First-principles data

- PbSnCl4 in Pmn21: PBE mean electron mass 0.85 electron masses
- ordered W0.5Mo0.5SSe in Cm, nanosheet, 1 layer: vdW-DF (remark: doubtful) mean electron mass 0.55 electron masses
- NaSbSeTe in R3m: PBE+D3(BJ) mean electron mass 0.15 electron masses
- LaYNb2O8 in C2: PBE mean electron mass 1.38 electron masses
- HfPt2S6 in P-31m, nanosheet, 2 layers: r²SCAN+D3(BJ) mean electron mass 0.98 electron masses
- LaScBr4Cl2 in Pm: PBEsol (remark: doubtful) mean electron mass 1.94 electron masses
- zinc thiogallate (ZnGa2S4) in R-3m: PBE+D3(BJ) mean electron mass 0.19 electron masses
- MoW2O9 in Cmmm: r2SCAN (remark: doubtful) mean electron mass 0.26 electron masses
- H4SnN2F2 in C2/m: rev-vdW-DF2 mean electron mass 0.41 electron masses
- ScAl3O6 in R3: PBE mean electron mass 2.56 electron masses
- ordered Hf0.75Zr0.25SnS4 in P2/m: PW91 mean electron mass 0.19 electron masses
- ordered Sn0.25Ge0.75I2 in R-3m: rVV10 mean electron mass 0.30 electron masses
- rhombohedral molybdenum disulphide, nanosheet, 3 layers: LDA mean electron mass 0.44 electron masses
- PbCdTe2 in R3m: PBE+D3 mean electron mass 0.35 electron masses
- MoAsF in R3m: LDA mean electron mass 0.84 electron masses
- HfSn3Si2Ge2O16 in Pmm2: vdW-DF-cx mean electron mass 0.26 electron masses
- Li3LaCSe in P3m1: r2SCAN mean electron mass 0.81 electron masses
- In4Te2SeS in Cm, sheet, 2 layers: rev-vdW-DF2 mean electron mass 0.15 electron masses
- TlInTe5 in I-4: PBEsol (remark: doubtful) mean electron mass 0.15 electron masses
- ordered CsCd0.5Hg0.5Cl3 in Fm-3m: RPBE mean electron mass 0.20 electron masses
- ordered Cd0.8Hg0.2Te in Imm2: PBEsol (remark: doubtful: the gap is so narrow that the bands may be inverted) mean electron mass 0.03 electron masses
- ordered W0.5Mo0.5O3 in Pmn21: vdW-DF2 mean electron mass 0.86 electron masses
- B2NP in Cm: GFN1-xTB (tight binding) mean electron mass 2.22 electron masses
- ordered W0.5Mo0.5STe in Cm, nanosheet, 1 layer: PBE+D3(BJ) (remark: doubtful) mean electron mass 1.02 electron masses
- ZrSn3Se7S in Cm: r²SCAN+D3(BJ) mean electron mass 0.48 electron masses
- ordered Sn0.25Ge0.5Si0.25O2 in Pmmn: SCAN mean electron mass 0.28 electron masses
- ordered Ga0.5Al0.5Sb0.25As0.75 in Fmm2: PBEsol+D3(BJ) (remark: doubtful) mean electron mass 0.05 electron masses
- Hf2GeSi3N8 in Pm: PBEsol mean electron mass 0.65 electron masses
- ordered Zn0.25Cd0.75Se0.5S0.25Te0.25 in Pm: GLLB-SC mean electron mass 0.10 electron masses
- Sc2YInO6 in R3: r2SCAN mean electron mass 0.57 electron masses
- platinum(IV) sulfide (PtS2) in P-3m1: r²SCAN+rVV10 (remark: doubtful: it relaxed to a cell whose proportions differ from the given one's by over 8%) mean electron mass 0.34 electron masses
- ordered InTe0.5Se0.5 in P63mc, nanosheet, 2 layers: PBEsol+D3 mean electron mass 0.15 electron masses